We ran r²SCAN+rVV10 on atomic chlorine adsorbed on the clean (111) facet of Rh (coverage 1.01 per nm²) and found that its shortest Cl-Rh bond length between adsorbate and surface is 2.41 Å.
We ran transition-state theory on HSE06-D3(BJ)//r²SCAN+rVV10 on the reaction N-H* + InMe3 → N-InMe2* + CH4 (first ligand exchange) on β-Si3N4 (0001) surface with NH2 and NH densities of 6.0 and 6.0 nm⁻², respectively (1.50 nm² cell) (remark: r2SCAN+rVV10 missed its lab check on barriers) and found that its log10 k_ads→TS (k in s⁻¹) at 400 °C is 3.4.
We ran r²SCAN+rVV10 on pseudomorphic Re on a MoS2 monolayer and found that its ε = (a∥ − a0)/a0, with a0 from the film's own hcp (0001) is 15.3 %.
We ran binary-encounter-Bethe (BEB) theory on Hartree-Fock orbitals with an ωB97M-V threshold on gaseous MoO2S (name: dioxosulfidomolybdenum) (remark: not checked against measurements; Hartree-Fock's electronic state may differ from DFT's) and found that its total electron ionization cross section at 10 eV is 0.0281 Å², its total electron ionization cross section at 12 eV is 0.474 Å², its total electron ionization cross section at 15 eV is 1.56 Å², its total electron ionization cross section at 20 eV is 3.76 Å², its total electron ionization cross section at 30 eV is 6.82 Å² and its total electron ionization cross section at 50 eV is 9.35 Å².
We ran r²SCAN + T-matrix and Boltzmann transport on Ga_C in 4H-silicon carbide (4H polytype, hexagonal (h) C site, charge -1, no free-carrier scattering, 1e20 defects/cm³) (remark: this method missed its lab check on dopants that give free carriers; the defect's scattering is probably a little low) and found that its lattice thermal conductivity perpendicular to the c axis at 300 K is 182 W m-1 K-1 and its phonon thermal conductivity parallel to the c-axis at T = 300 K is 163 W m-1 K-1.
We ran detailed balance with unit sticking on r²SCAN+rVV10//rev-vdW-DF2 on adsorbed CH3C(CH3)O on N/Ti-terminated TiN(100) (remark: the same calculation in rev-vdW-DF2 missed its lab check on binding energies) and found that its desorption rate constant at 200 °C, log10(k/s⁻¹) is 4.9, its desorption rate constant at 300 °C, log10(k/s⁻¹) is 7.2 and its desorption rate constant at 400 °C, log10(k/s⁻¹) is 8.8.
When a C atom (in C3H8ClOSi; bonded to 2 H and 2 C) of the adsorbed product of the step O-Si(nPr)Cl2* + H2O → O-Si(nPr)Cl(OH)* + HCl (earlier: Si(nPr)Cl3 binds at O-H and loses Cl as HCl) on OH-terminated amorphous SiO2 (4.1 OH nm⁻²) (coverage 0.69 per nm²) is calculated with r²SCAN ΔSCF on r²SCAN+rVV10 geometries (remark: not checked against measurements; one small patch, and a learned potential made the glass; the surface is metastable, as it has a lower form; the product may have lower forms), the core-level C 1s binding-energy shift (relative to C bonded to 2 H and 2 C in gaseous Si(nPr)Cl3) is -0.68 eV, the initial-state part of the C 1s shift (relative to C bonded to 2 H and 2 C in gaseous Si(nPr)Cl3) is -0.13 eV and the final-state (screening) part of the C 1s shift (relative to C bonded to 2 H and 2 C in gaseous Si(nPr)Cl3) is -0.55 eV.
We ran HISS on Si_3≡Si• + H near the HfO2/Si(001) interface (0.7 Å into the Si from interface 2, the lower (001) face of Si against HfO2) (remark: one site in one model; shallow levels aren't counted; a lower structure may be missing) and found that its stable charge q for EV ≤ EF ≤ EC of Si is 0.00 e.
When the reaction SiH3Cl* → SiH2Cl* + H* on Si-terminated tetragonal MoSi2(112) precovered with 16.9 Si per nm² (1.24 nm² cell) is calculated with RPBE//rev-vdW-DF2 (remark: the surface itself rearranges; the layer rearranges into a lower form than its reference; the layer has a lower arrangement that the search missed; counts from the reactant's rearranged layer; the reactant is unbound in this method, so this means little), the transition-state energy relative to the adsorbed reactant is 0.47 eV.
When the aqueous cleavage of the Si-C bond of Si(OH)3-CH2NH2 (a cluster model of a low-k film, as made or after a plasma) by water (3 further explicit waters, in pure water, associative path) is calculated with r²SCAN-D4/SMD//B3LYP-D4 (remark: this method missed its lab check; the change with temperature is unreliable), the log₁₀(k_TST/s⁻¹) per bond (pure H₂O, 80 °C) is -2.6 and the log₁₀(k_TST/s⁻¹) per bond (pure H₂O, 160 °C) is -1.2.
When Ga on Si's site next to interstitial Co in diamond cubic Si (space group Fd-3m) (in its lowest form at each charge) is calculated with DD-r²SCAN, the defect relaxation volume for q = 0 is 5.5 Å^3, the formation energy sensitivity to equibiaxial tensile strain in the (001) plane for the defect with charge 0, ∂E_form/∂ε is -43 meV/%, the lowest slope of formation energy vs. tensile strain among defect orientations, uniaxial stress along [110], charge 0 is -24 meV/% and the strain sensitivity of the defect formation energy under [110] uniaxial tensile stress, signed maximum over orientations (q = 0) is -16 meV/%.
When an O atom (bonded to 4 In; 3.04 Å from the defect) at an O vacancy (charge +2; the missing O was bonded to 3 In; nearest metals In at 1.9 Å, In at 2.3 Å, In at 2.4 Å, In at 3.1 Å and Ga at 3.2 Å) in amorphous indium-gallium oxide (1:1 In:Ga) is calculated with r2SCAN meta-GGA (remark: not checked against measurements; a learned potential made the glass; without the cell's charged background, about 0.2 eV higher per unit of positive charge; with the core hole its sign may differ), the initial-state O 1s core-level shift (CLS) from the mean O binding energy in the defect-free film is 0.22 eV and the initial-state chemical shift of the O 1s XPS binding energy from the same atom's defect-free value is 0.29 eV.
When the gas-phase abstraction SiBr4 + H → SiBr3 + HBr is calculated with transition-state theory with Eckart tunneling on CCSD(T)//ωB97X-D3(BJ) (remark: this method's rates of abstraction were about tenfold off measurements; its basis overbinds saddles with such heavy atoms, so the barrier is probably too low), the log10 rate constant (cm3 molecule-1 s-1, 100 °C, high-P limit) is -16.6, the log10 rate constant (cm3 molecule-1 s-1, 200 °C, high-P limit) is -15.1, the log10 rate constant (cm3 molecule-1 s-1, 300 °C, high-P limit) is -14.2 and the log10 rate constant (cm3 molecule-1 s-1, 400 °C, high-P limit) is -13.5.
When an anatase TiO2 supercell of 8 formula units with 2 Ti replaced by Al and 1 O vacancy (lowest arrangement found, (101) film at 0% biaxial strain, space group P-1) is calculated with r²SCAN+rVV10 (remark: not checked against measurements; the anatase cell is partly reconstructed; for one orientation of the dopants), the computed band-gap energy is 3.17 eV.
When a freestanding (010)-oriented Hf0.5Zr0.5O2 thin film 6 cation layers thick, cut from the ferroelectric orthorhombic Pca2_1 phase (polar axis c, Hf and Zr in alternate planes, at -3% biaxial strain, bare) is calculated with HSE06 on r²SCAN+rVV10 geometries (remark: not checked against measurements; the k-mesh can miss a band edge), the electron affinity from the bulk CBM, averaged over both surfaces is 2.92 eV.
When Va_Al in Al5W intermetallic (space group P6322, no. 182) (the 6g Al site) is calculated with RPBE + defect scattering theory (remark: not checked against measurements; only the initial slope, as a whole at.% may add far less; may not be converged with the cell's size), the average residual resistivity per at.% over crystal directions, dilute limit is 11.5 μΩ cm per at.%.